triclinic Sr3V2O6 (P-1, No. 2) / r2SCAN+U / calculated lowest direct bandgap 1.12 eV